Calculated properties

[binary-encounter-Bethe (BEB) theory on Hartree-Fock orbitals with an ωB97M-V threshold] gaseous SiBr(NMe2)2, name: bromobis(dimethylamido)silicon (remark: not checked against measurements): maximum total electron ionization cross section σ_max = 22.1 Å², electron ionization (EI) cross-section peak energy = 72 eV